Computed values

DFT-r2SCAN gives C15 CaPd₂ a magnetic moment of 0.0 μB/atom.
r2SCAN+rVV10 gives the La-Ni-Zn compound La₂Ni₂Zn (space group Immm, no. 71) a magnetic moment of 0.0 μB/atom.
DFT-PBEsol gives Ca3Re4Ge4 (space group I-43m) a magnetic moment of 0.0 μB/atom.
r2SCAN+rVV10 gives Cs2HfS3 (space group Cmcm) a magnetic moment of 0.0 μB/atom.
DFT-r2SCAN gives Ta₆C₃N (space group R3, no. 146) a magnetic moment of 0.0 μB/atom.
DFT-r2SCAN gives AlTi₃N₂ MAX phase a magnetic moment of 0.0 μB/atom.
DFT-r2SCAN predicts that magnesium uranium fluoride (MgUF₆) (space group Fm3̄m, no. 225) (remark: the magnetic order is undecided) has a magnetic moment of 0.2 μB/atom.
DFT-r2SCAN predicts that scandium gallium oxide (ScGaO₃) (space group C2/m, no. 12) has a magnetic moment of 0.0 μB/atom.
r2SCAN+rVV10 predicts that NbIBr₂Cl (space group C2/m, no. 12) has a magnetic moment of 0.0 μB/atom.
OFR2 gives the Mn-Pd-Cu compound MnPd₂Cu₅ (space group Pbam, no. 55) a magnetic moment of 0.0 μB/atom.
rev-vdW-DF2 gives lithium strontium lead oxide (Li₂SrPbO₄) (space group I4̄2m, no. 121) a magnetic moment of 0.0 μB/atom.
DFT-r2SCAN gives magnesium indium selenide (Mg₃In₂Se₆) (space group R3, no. 146) a magnetic moment of 0.0 μB/atom.
DFT-r2SCAN predicts that manganese zirconium oxide (MnZrO₃) (space group R3c, no. 161) has a magnetic moment of 0.0 μB/atom.
r2SCAN+rVV10 predicts that Cd₄TeSe₂S (space group I4̄2m, no. 121) has a magnetic moment of 0.0 μB/atom.
DFT-r2SCAN gives cubic tin tungstate a magnetic moment of 0.0 μB/atom.
DFT-PBEsol gives Tc2Ge (space group Pnma) a magnetic moment of 0.0 μB/atom.
DFT-PBEsol gives Sc3RhSi3 (space group Pnma) a magnetic moment of 0.0 μB/atom.
DFT-r2SCAN gives LaCoN3 (space group C2/m) a magnetic moment of 0.0 μB/atom.
DFT-r2SCAN gives ZrNb3Al2C2 (space group P3m1) a magnetic moment of 0.0 μB/atom.
DFT-r2SCAN predicts that the Y-Pd-Sn compound YPd₅Sn (space group P4/mmm, no. 123) has a magnetic moment of 0.0 μB/atom.
DFT-r2SCAN predicts that silver magnesium indium sulfide (AgMg₂InS₄) (space group Cm, no. 8) has a magnetic moment of 0.0 μB/atom.
vdW-DF3-opt2 predicts that tantalum telluride (TaTe₅) (space group Cmcm, no. 63) has a magnetic moment of 0.0 μB/atom.
DFT-r2SCAN predicts that rocksalt nickel(II) oxide has a magnetic moment of 0.0 μB/atom.
DFT-r2SCAN gives orthorhombic MnFeP a magnetic moment of 1.3 μB/atom.
r2SCAN+rVV10 predicts that Y₄P₃S (space group I4/mmm, no. 139) has a magnetic moment of 0.0 μB/atom.
DFT-r2SCAN gives Tm₃Al₅O₁₂ (thulium aluminum garnet) (space group Ia3̄d, no. 230) (remark: 4f moments left out) a magnetic moment of 0.0 μB/atom.
r2SCAN+D4 predicts that ZrS₃ (zirconium trisulfide) (space group P2₁/m, no. 11) has a magnetic moment of 0.0 μB/atom.
DFT-r2SCAN gives zirconium osmium silicide (ZrOsSi) (space group Pnma, no. 62) a magnetic moment of 0.0 μB/atom.
r2SCAN+rVV10 predicts that CuSi₂P₃ (space group Cc, no. 9) has a magnetic moment of 0.0 μB/atom.
r2SCAN+U predicts that CaCoP2O7 (space group P-1) has a magnetic moment of 0.0 μB/atom.
DFT-r2SCAN gives Si₃C (space group P4̄m2, no. 115) a magnetic moment of 0.0 μB/atom.
DFT-PBEsol gives V12AuGa3 (space group Pmmm) a magnetic moment of 0.0 μB/atom.